With PBEsol, we obtain for bismuth substituting for germanium (BiGe) (site 1 of 2) in IrPd3Ge2Si2 (Pm) (1 of 8 replaced) a substitution energy E_sub of 1.65 eV.
With PBEsol, we obtain for Rh3Ga2S2 (R-3m) a density of electronic states g(E) within roughly 0.4 eV on either side of the Fermi level of 0.406 states/eV per atom, an isotropic shear modulus μ (Hill approximation) of 63.10 GPa, a polycrystalline Young's modulus (Hill) of 163.0 GPa, an elastic stiffness coefficient c11 of 237.7 GPa, an elastic stiffness coefficient c12 of 87.41 GPa and an elastic stiffness coefficient c13 of 81.09 GPa.
With r2SCAN+SOC, we obtain for the (001) face of WAl (P4/nmm) (11.6 Å thick) a density of electronic states g(E) within roughly 0.2 eV on either side of the Fermi level of 0.151 states/eV per atom.
With PBEsol, we obtain for indium substituting for silicon (InSi) (site 1 of 2) in LaYSiO5 (Pc) (1 of 4 replaced) a substitution energy E_sub of 7.29 eV.
Calculations on gold substituting for copper (AuCu) in CuPbF6 (P-1) (1 of 4 replaced) with PBEsol (remark: doubtful: the run may have ended in a false, metastable or unconverged electronic or spin state) yield a net magnetic moment of the simulation cell (spin only) of 2.074 μ_B.
With HSE06, we obtain for Cu3AgIn4Te8 (R3m) (remark: doubtful: it includes the strain energy of another functional's geometry) a mixing energy relative to CuInTe2 and AgInTe2 in the R3m structure of 0.914 meV atom⁻¹.
Calculations on InGa3P3As (Pm) with HSE06 yield an isotropic shear modulus μ (Hill approximation) of 47.54 GPa, a polycrystalline Young's modulus (Hill) of 117.6 GPa, a Hill-averaged Poisson ratio of 0.237, an empirically estimated Vickers hardness of 7.179 GPa, a longitudinal wave speed cL in a polycrystal of 5.479 km s⁻¹ and a vt (polycrystal) of 3.217 km s⁻¹.
Calculations on SnZnS2 (Cm) with r2SCAN+D3(BJ)-ATM+SOC yield a harmonic mean of the directional hole effective masses of 0.467 m_0.
With PBEsol, we obtain for lithium substituting for palladium (LiPd) (site 3 of 3) in Pd5Au2Cu (Pbam) (1 of 20 replaced) a density of electronic states g(E) within roughly 0.4 eV on either side of the Fermi level of 1.015 states/eV per atom.
Calculations on the (0001) surface of Hf6In2N (P-3m1) (15.3 Å film) with HSE06 yield an E_vac − EF of 4.27 eV.
With r²SCAN, we obtain for a neutral bismuth-site vacancy (VBi) (next to 4 Bi, 4 Ca and 4 Sn) in CaSn2Bi2 (Cmcm) (30 atoms per supercell) a mean outward displacement of first-shell atoms from the defect site of -0.074 Å and a largest host-atom relaxation distance of 0.233 Å.
With PBEsol, we obtain for a neutral oxygen interstitial defect (O_i) in Tl2BiAsTe4 (P2/m) (32-atom cell, chemical potentials of the pure elements) (remark: doubtful: the cell's symmetry or starting geometry may have kept it from a lower structure) a formation energy E_f of 0.04 eV.